We ran DFT-HSE06 on a vacancy on the In sublattice in IGZO (space group P2/m, no. 10) (Ga and Zn ordered in rows, charge -1, spin 1, on the In site with 6 O at a mean 2.19 Å, about C2h symmetry, nucleus: In with 6 O at 2.12 to 2.28 Å, 3.98 Å from the atom with the most spin, mean of 2 alike) (remark: this charge is never the stable one; the isotropic part lacks core polarization) and found that its A(¹¹⁵In) principal value (smallest in magnitude) is -2.75 MHz, its intermediate-magnitude principal value of the ¹¹⁵In hyperfine tensor is -2.89 MHz and its ¹¹⁵In hyperfine A-tensor eigenvalue with the largest absolute value is -3.22 MHz.